Simulation summary

Q: What does r²SCAN+U give for RbFeF4 in Pbcm?
A: The ∂Eg/∂p is -17.7 meV/GPa, the calculated hydrostatic deformation potential of the gap (dE_g/dlnV) is 0.75 eV, the calculated logarithmic volume derivative of the minimum direct bandgap is 0.75 eV, the d(log moment)/d(log volume) is -0.01 and the B is 42.7 GPa.

Q: What does r2SCAN meta-GGA give for tetragonal LaCu4 in I4/mmm, tetragonal?
A: The heat of formation is -0.10 eV per atom.

Task: estimate the r²SCAN+U shifted to the HSE06 gap result for triclinic YMgFe2O6 in P1, triclinic.
Answer: static refractive index n(0) 2.60, high-frequency dielectric constant ε∞ 6.74, optical constant n at 589 nm 2.49, birefringence Δn at long wavelengths 0.587, birefringence (λ = 589 nm) 0.160 and direct-transition absorption onset at α = 1 × 10⁴ cm⁻¹ 1.63 eV

Q: What does r²SCAN shifted to the HSE06 gap give for tetragonal BaAg2F4 in I41/a, tetragonal?
A: The static refractive index n(0) is 1.68, the high-frequency dielectric constant ε∞ is 2.81, the optical constant n at 589 nm is 1.70, the birefringence Δn at long wavelengths is 0.030, the birefringence (λ = 589 nm) is 0.030 and the Abbe no. is 35.